Computed values

PBEsol on HSE06 geometries gives gold incorporated on the silicon sublattice ($\mathrm{Au_{Si}}$) in low quartz (O$_2$Si) (charge 0, spin 1/2, about C1 symmetry, nucleus: O with 1 Si at 1.65 Å and 1 Au at 1.89 Å, 3.69 Å from the atom with the most spin) (remark: the sign means little, as η is near 1) a ¹⁷O C$_Q$ of -6.72 MHz. r²SCAN on HSE06 geometries predicts that a hafnium–oxygen divacancy ($\mathrm{V_{Hf}}$–$\mathrm{V_{O}}$) in m-HfO$_2$ (charge -1, spin 1/2, on the O site with 3 Hf at a mean 2.08 Å, about C1 symmetry, nucleus: O with 2 Hf at 2.12 to 2.19 Å, with the most spin) (remark: this charge is never the stable one) has a ¹⁷O C$_Q$ of -14.3 MHz and a Voronoi spin population of the atom of 0.834 electrons. r²SCAN on HSE06 geometries gives arsenic incorporated on the aluminum sublattice ($\mathrm{As_{Al}}$) in α-Al$_2$O$_3$ (charge -1, spin 1/2, about C3 symmetry, nucleus: O with 3 Al at 1.79 to 1.89 Å, 2.59 Å from the atom with the most spin, mean of 3 alike) a ¹⁷O C$_Q$ of 2.74 MHz and a Voronoi spin population of the atom of 0.043 electrons.